Formula & Space group & Theory & Result \\
\hline
cubic PbTiO3 & Pm-3m & RPBE & directional harmonic mean hole mass ⟨1/m$_{h}$*⟩⁻¹ 0.464 m_0 \\
HgSiO$_{3}$ & #12 & DFT (PBE) & electron effective mass 0.21 m_0 \\
indium(I) iodide & #221 & r2SCAN meta-GGA & C$_{44}$ 5.09 GPa; Poisson's ratio from the Hill-averaged bulk and shear moduli 0.342; polycrystalline longitudinal elastic wave velocity v$_{l}$ 2.327 km s⁻¹; shear sound speed (polycrystalline) 1.141 km s⁻¹; θ$_{D}$ from the mean sound velocity 114.0 K \\
NaAu$_{3}$S$_{2}$ & #12 & DFT (PBE) & atomic volume 25 Å^3/atom \\